Calculated properties

- clean W(110) surface, reaction [CH3S]* + MoCl5 → Cl* + [CH3S]MoCl4* at a full inhibitor layer of methanethiol (bound by MeSH → CH3S* + ½ H2; 8.1 per nm²), 1.48 nm² of surface per supercell: optB88-vdW//r2SCAN+rVV10 (remark: not checked against measurements; a product has no bond to the surface, and might desorb) energy of the adsorbed products relative to the separated reactants -1.79 eV, reaction energy from the separated reactants to the separated products 0.03 eV
- elementary step CH2CHCHC* → CHCHCHC* + H* on the Ru/Si-terminated (110) surface of RuSi in the CsCl structure type: rev-vdW-DF2 (remark: not checked against measurements) reaction energy with each species adsorbed separately 0.41 eV
- F loss from MoF6* to give MoF5* and F* on the Si-terminated (112) facet of tetragonal-phase MoSi2 already covered by 9.7 F adatoms per nm², slab area 1.24 × 10⁻¹⁴ cm² per cell: r2SCAN+rVV10//rev-vdW-DF2 (remark: this method puts whole depositions too far uphill; the surface itself rearranges; the layer rearranges into a higher form than its reference, and a lower one may exist; an adsorbed state may be short-lived; it may split as it lands; may include a further rebuilding of the surface) reaction energy with each species adsorbed separately -0.18 eV
- clean Ru(0001) surface, reaction RuO4 → RuO3* + O* at a full inhibitor layer of aniline (bound by aniline → C6H6N* + ½ H2; 1.9 per nm²), less one molecule per cell,, 1.57 nm² of surface per supercell: optB88-vdW//r2SCAN+rVV10 (remark: not checked against measurements; its electronic state is in doubt) energy of the adsorbed products relative to the separated reactants -4.86 eV
- dissociation of adsorbed CHOH into adsorbed COH and H on Mo/N-terminated β-Mo2N(001): optB88-vdW//rev-vdW-DF2 (remark: not checked against measurements; the program warned about an electronic state) reaction energy with each species adsorbed separately -0.41 eV
- the reaction Co(PF3)4* → Co(PF3)3* + PF3* on Co/Si-terminated CoSi(100): RPBE//rev-vdW-DF2 (remark: this method puts whole depositions too far uphill) reaction energy with each species adsorbed separately -1.92 eV
- splitting of surface-bound CuO into adsorbed copper and oxygen atoms on Cu(111): r2SCAN+rVV10//rev-vdW-DF2 (remark: this method puts whole depositions too far uphill) reaction energy with each species adsorbed separately -0.08 eV
- the reaction ZrCl2* → ZrCl* + Cl* on Si-terminated ZrSi2(021) (axes c < a < b): RPBE//rev-vdW-DF2 (remark: this method puts whole depositions too far uphill) reaction energy with each species adsorbed separately 0.01 eV
- Mo(110) with 3.6 Cl/nm² on the terrace, etch step *MoOCl2 + *Cl → MoOCl3(g) (the Mo is an adatom, and takes Cl from the terrace), periodic surface cell, 1.12 nm² in area: r2SCAN+rVV10 (remark: not checked against measurements; the product is barely a minimum) ΔE to the adsorbed final state, prior to desorption 0.72 eV
- HCHO* → HCO* + H* on the Si-terminated tetragonal WSi2(112) surface: RPBE//rev-vdW-DF2 (remark: not checked against measurements) reaction energy with each species adsorbed separately 0.27 eV
- a-SiCN:H (39 at.% H, Si36N22C28H54), reaction Si-CH3 + NH3 → Si-NH2 + CH4 of one molecule with one Si-CH3 bond, site selected for a low-lying product state, Si–C distance 1.85 Å, first shell of 2 N and 2 C for the attacked Si, 3 H and 1 Si for the leaving C, Si–C–neighbor angles 108°, 110°, 114°: PBE0-D3(BJ) on r2SCAN+rVV10 geometries (remark: the same calculation in r2SCAN+rVV10 missed its lab check on reaction energies; the glass is a bond-switching model) ΔE_rxn (vs. free molecule + empty glass, by-product removed to the gas phase, negative = favourable) -0.94 eV
- amorphous HfO2 surface bearing 6.7 OH groups per nm², reaction O-H* + HfCp(NMe2)3 → O-Hf(C5H5)(NMe2)2* + HNMe2 (HfCp(NMe2)3 = (cyclopentadienyl)tris(dimethylamido)hafnium) at a full inhibitor layer of trichloro(propyl)silane (bound by Si(nPr)Cl3 + H* → SiC3H7Cl2* + HCl; 2.5 per nm²), 1.19 nm² of surface per supercell: HSE06-D3(BJ)//r2SCAN+rVV10 (remark: not checked against measurements; one patch of a glass that a learned potential made) reaction energy from the separated reactants to the separated products 1.37 eV
- amorphous SiO2 surface bearing 4.1 OH groups per nm², reaction O-H* + WF6 → O-WF5* + HF, 1.45 nm² of surface per supercell: ωB97M-V//r2SCAN+rVV10 (remark: not checked against measurements; one patch of a glass that a learned potential made; the slab has a lower form) energy of the adsorbed products relative to the separated reactants 0.01 eV, reaction energy from the separated reactants to the separated products 0.08 eV, product desorption energy 0.07 eV
- reaction Ti(CH3CH(CH3)O)* → Ti* + CH3CH(CH3)O* on Al-terminated γ-TiAl(110): r2SCAN+rVV10//rev-vdW-DF2 (remark: this method puts whole depositions too far uphill; the energy of spin polarization is rev-vdW-DF2's; the slab's lower magnetic state isn't used) reaction energy with each species adsorbed separately 0.74 eV
- reaction IrO(chd)* → Ir(chd)* + O* on Ir(111), chd: 1,3-cyclohexadiene: r2SCAN+rVV10//rev-vdW-DF2 (remark: this method puts whole depositions too far uphill) reaction energy with each species adsorbed separately -0.04 eV
- δ-Ni2Si(100) (axes b < a < c), Ni-terminated: cyclo[C(CHCH3)CHCHCHCH]* → cyclo[C(CHCH2)CHCHCHCH]* + H*: r2SCAN+rVV10//rev-vdW-DF2 (remark: not checked against measurements) reaction energy with each species adsorbed separately 0.15 eV
- pristine (100) surface of TiN, reaction [CH3S]* + Ru(tmm)(CO)3 → [CH3S]Ru(tmm)(CO)2* + CO (Ru(tmm)(CO)3 = tricarbonyl(trimethylenemethane)ruthenium) at a full inhibitor layer of methanethiol (bound by MeSH → CH3S* + ½ H2; 6.2 per nm²), 1.78 nm² of surface per supercell: rev-vdW-DF2//r2SCAN+rVV10 (remark: not checked against measurements; its electronic state is in doubt) energy of the adsorbed products relative to the separated reactants 1.18 eV
- elementary step CH3CHCH2* + * → CH3CCH2* + H* on Co(0001): rev-vdW-DF2 (remark: not checked against measurements) reaction energy with each species adsorbed separately 0.07 eV
- SiCl2N(CH3)2* → SiClN(CH3)2* + Cl* on Ni/Si-terminated NiSi(111): r2SCAN+rVV10//rev-vdW-DF2 (remark: not checked against measurements; the surface itself rearranges) reaction energy with each species adsorbed separately -0.66 eV
- the reaction Al(N(CH3)2)2I* → Al(N(CH3)2)2* + I* on Al/Sc-terminated Al3Sc(111): RPBE//rev-vdW-DF2 (remark: this method puts whole depositions too far uphill) reaction energy with each species adsorbed separately -0.44 eV
- the reaction tmeda* → CH3N(CH2)CH2CH2N(CH3)CH3* + H* on Al/Co-terminated CoAl(110), tmeda: tetramethylethylenediamine: optB88-vdW//rev-vdW-DF2 (remark: not checked against measurements) reaction energy with each species adsorbed separately -0.19 eV
- amorphous Si3N4 with 4.3 F and 4.3 NH per nm², reaction F* + HfCl4 → Cl* + HfFCl3, 1.16 nm² cell: ωB97M-V//r2SCAN+rVV10 (remark: not checked against measurements; its edge-sharing tetrahedra may be unusually reactive; one patch of a glass that a learned potential made; the slab has a lower form) energy of the adsorbed products relative to the separated reactants -0.76 eV, reaction energy from the separated reactants to the separated products 0.31 eV, product desorption energy 1.08 eV
- Si(100)-(2×1) passivated with one Br per dimer atom (two per dimer), etch step (*Si)2SiBr2 + F(g) → (*Si)SiBr2F + *Si• (F• breaking the Si-Si back bond; once the site has reacted with 1 Br2), periodic surface cell, 1.18 nm² in area: RPBE//r2SCAN+rVV10 (remark: not checked against measurements; includes the strain of a crowded layer; its electronic state is in doubt; one ligand starts as a bridge to another atom; other bonds change too) reaction energy from the separated reactants to the product -3.32 eV
- SiOₓ (amorphous, x = 1.5, cell formula Si44O66), reaction Si-Si + HF → Si-F + H-Si of one molecule with one Si-Si bond, at one 2.42 Å bond selected for low transition-state energy, attacked Si coordinated by 2 O and 2 Si, leaving Si by 2 O and 2 Si, its other bonds at 101°, 105° and 125° to the breaking bond: PBE0-D3(BJ) on r2SCAN+rVV10 geometries (remark: the same calculation in r2SCAN+rVV10 missed its lab check on reaction energies; the glass is a bond-switching model) reaction energy ΔE referenced to the isolated molecule and the bare glass, negative if favorable -1.60 eV
- amorphous Al2O3 with 7.2 OH per nm², reaction MoCl5 → MoCl4* + Cl* at a full inhibitor layer of bis(dimethylamino)dimethylsilane (bound by SiMe2(NMe2)2 + H* → SiC4H12N* + C2H7N; 1.8 per nm²), less one molecule per cell,, 1.11 nm² cell: HSE06-D3(BJ)//r2SCAN+rVV10 (remark: not checked against measurements; one patch of a glass that a learned potential made; the slab has a lower form) energy of the adsorbed products relative to the separated reactants -1.76 eV
- amorphous AlOF, ligand transfer F* + Si(CH3)4 → CH3* + SiF(CH3)3, which hands CH3 to a top Al atom (originally bonded to 4 F and 2 O), 1.39 nm² cell: rev-vdW-DF2//r2SCAN+rVV10 (remark: not checked against measurements; one site of one small amorphous model; the ligand ends on another atom; the starting site has a lower form) reaction energy from the separated reactants to the separated products 0.60 eV, desorption energy (E_des) of the gas-phase product 0.04 eV
- amorphous Si2N2O, reaction Si-N + HBr → Si-Br + H-N of one molecule with one Si-N bond, lowest found in a search over such bonds: r2SCAN on r2SCAN+rVV10 geometries (remark: the same calculation in r2SCAN+rVV10 missed its lab check on reaction energies; a learned potential made the glass) reaction energy ΔE referenced to the isolated molecule and the bare glass, negative if favorable -0.53 eV
- fragmentation of adsorbed Ta(C2H4)Br4 into TaBr4 and C2H4 adspecies on Al-terminated Al3Ta(110): optB88-vdW//rev-vdW-DF2 (remark: this method puts whole depositions too far uphill) reaction energy with each species adsorbed separately -0.63 eV
- SiCl3CH2CHCH2* decomposition to CH2CHCH2* + SiCl3* on an Si-terminated MnP-type RhSi(011) slab with axes labelled so that b < a < c: optB88-vdW//rev-vdW-DF2 (remark: not checked against measurements) reaction energy with each species adsorbed separately -0.68 eV
- organosilicate glass (SiCOH) with two methyl groups to three Si (modelled as Si27C18O45H54), reaction Si-CH3 + H2O → Si-OH + CH4 of one molecule with one Si-CH3 bond, at one 1.84 Å bond picked as typical, with the attacked Si bonded to 3 O and 1 C, and the leaving C to 3 H and 1 Si at angles of 110°, 111° and 111° to the bond: r2SCAN on r2SCAN+rVV10 geometries (remark: the same calculation in r2SCAN+rVV10 missed its lab check on reaction energies; the glass is a bond-switching model) ΔE_rxn (vs. free molecule + empty glass, by-product removed to the gas phase, negative = favourable) -1.21 eV
- the reaction CCN* → C2* + N* on Si-terminated TaSi2(10-12): rev-vdW-DF2 (remark: not checked against measurements; the surface itself rearranges) reaction energy with each species adsorbed separately -0.33 eV
- the reaction SiClOCH(CH3)2* → SiOCH(CH3)2* + Cl* on Si-terminated C49-TiSi2(021) (axes a < c < b): r2SCAN+rVV10//rev-vdW-DF2 (remark: not checked against measurements) reaction energy with each species adsorbed separately -0.62 eV